r2SCAN gives the 119Sn nuclear gamma resonance (NGR) spectrum of Y₂Rh₄SnGe₃ in P-4m2, no. 115 a Sn Mössbauer shift δ (w.r.t. CaSnO₃ or SnO₂) of 1.54 mm/s, a Mössbauer quadrupole splitting of tin of 1.08 mm/s, a Sn-site Vzz of -13.0 ×10²¹ V/m² and a ηQ(Sn) of 0.00.

r2SCAN gives the 119Sn nuclear gamma resonance (NGR) spectrum of Sc₆SnAs₃P₂ in C2/m, no. 12 a Sn Mössbauer shift δ (w.r.t. CaSnO₃ or SnO₂) of 2.14 mm/s, a Mössbauer quadrupole splitting of tin of 1.34 mm/s, a Sn-site Vzz of -14.3 ×10²¹ V/m² and a ηQ(Sn) of 0.91.

r2SCAN gives the 119Sn nuclear gamma resonance (NGR) spectrum of La₄Sn₂P in C2/m, no. 12 a Sn Mössbauer shift δ (w.r.t. CaSnO₃ or SnO₂) of 1.91 mm/s, a Mössbauer quadrupole splitting of tin of -1.59 mm/s, a Sn-site Vzz of 18.6 ×10²¹ V/m² and a ηQ(Sn) of 0.45.

r2SCAN gives the 119Sn nuclear gamma resonance (NGR) spectrum of Ca₂Zn₃Al₄Sn in P-4m2, no. 115 a Sn Mössbauer shift δ (w.r.t. CaSnO₃ or SnO₂) of 1.84 mm/s, a Mössbauer quadrupole splitting of tin of 0.65 mm/s, a Sn-site Vzz of -7.86 ×10²¹ V/m² and a ηQ(Sn) of 0.00.

r2SCAN gives the 119Sn nuclear gamma resonance (NGR) spectrum of Sc₄Ga₃Sn in Imm2, no. 44 a Sn Mössbauer shift δ (w.r.t. CaSnO₃ or SnO₂) of 1.79 mm/s, a Mössbauer quadrupole splitting of tin of 0.71 mm/s, a Sn-site Vzz of -8.54 ×10²¹ V/m² and a ηQ(Sn) of 0.04.

r2SCAN+rVV10 predicts that the 119Sn nuclear gamma resonance (NGR) spectrum of BaAg₂SnSe₂S₂ in C2, no. 5 has a Sn Mössbauer shift δ (w.r.t. CaSnO₃ or SnO₂) of 1.47 mm/s, a Mössbauer quadrupole splitting of tin of 0.13 mm/s, a Sn-site Vzz of -1.35 ×10²¹ V/m² and a ηQ(Sn) of 0.89.

r2SCAN gives the 119Sn nuclear gamma resonance (NGR) spectrum of Ba₂Au₃SnGe₄ in P-4m2, no. 115 a Sn Mössbauer shift δ (w.r.t. CaSnO₃ or SnO₂) of 2.39 mm/s, a Mössbauer quadrupole splitting of tin of 1.41 mm/s, a Sn-site Vzz of -17.1 ×10²¹ V/m² and a ηQ(Sn) of 0.00.

r2SCAN predicts that the 119Sn nuclear gamma resonance (NGR) spectrum of ZnSnAsP in Cc, no. 9 has a Sn Mössbauer shift δ (w.r.t. CaSnO₃ or SnO₂) of 1.73 mm/s, a Mössbauer quadrupole splitting of tin of -0.04 mm/s, a Sn-site Vzz of 0.47 ×10²¹ V/m² and a ηQ(Sn) of 0.30.